crystal, symmetry, theory, remark, net magnetic moment μ [μB per atom]
AgAuZn2, Fm-3m, r2SCAN meta-GGA, -, 0.00
In3GaPa12N24, "Cm, no. 8", r2SCAN meta-GGA, -, 0.00
MgNiPdO4, P2/m, r²SCAN+U, -, 0.00
Ti23N40, "I4/mmm, no. 139", r2SCAN meta-GGA, -, 0.00
Li3Cu3In6Sn2S14, "P1, no. 1", r²SCAN+rVV10, -, 0.00
K5Cu2Cd4W4Te8Cl15, "R3, no. 146", r²SCAN+rVV10, -, 0.00
AlO2H, R-3m, r2SCAN meta-GGA, -, 0.00
ZnNiPt2O4, "F222, no. 22", r²SCAN+U, -, 0.00
LiRh2Ga3, "P-3m1, no. 164", DFT (PBEsol), -, 0.00
WMoTe2Se2, P-6m2, HSE06+D3, -, 0.00
Ti3MnCo4Sn3Sb, "P-43m, no. 215", r2SCAN meta-GGA, -, 0.07
Na4Li2O, P-3m1, r2SCAN meta-GGA, -, 0.00
Co5CdIn10, "P2/m, no. 10", r2SCAN meta-GGA, the magnetic order is undecided, 0.20
KCaCdAlS4, Pc, r2SCAN meta-GGA, -, 0.00
Ru3Rh3H4, R-3m, r2SCAN meta-GGA, the magnetic order is undecided, 0.00
AlS, "P6_3/mmc, no. 194", r2SCAN meta-GGA, -, 0.00
ScGaTi4Nb2O16, "P2, no. 3", r2SCAN meta-GGA, -, 0.00
Ni3ZnN, "P6_3/mmc, no. 194", r2SCAN meta-GGA, -, 0.00
AgScSe2, I41/amd, r2SCAN meta-GGA, -, 0.00
SrSn2, "P-3m1, no. 164", r2SCAN meta-GGA, -, 0.00
Lu4As3Se, "Cmmm, no. 65", DFT (PBEsol), -, 0.00
FeB-type HfB, Pnma, r2SCAN meta-GGA, -, 0.00
Sr4La4Al6WSiO24, "R3, no. 146", r2SCAN meta-GGA, -, 0.00
CsVWO6, "Cc, no. 9", HSEsol, -, 0.00
Ba2SrPbMn3O10, "Cmc2_1, no. 36", r2SCAN meta-GGA, -, 0.00
Ti15MoN17Br15, "P4mm, no. 99", r2SCAN meta-GGA, -, 0.00
Cs5SiAs3, "P-62m, no. 189", r2SCAN meta-GGA, -, 0.00
LaSe2, "P4/nmm, no. 129", vdW-DF-cx, -, 0.00
Cu3In, I4/mmm, r²SCAN+rVV10, -, 0.00
VPd3, P63/mmc, r2SCAN meta-GGA, -, 0.00
Ca2Zr3O8, C2/m, r²SCAN0, -, 0.00
Ti4TaB4N3, "P-3m1, no. 164", DFT (PBEsol), -, 0.00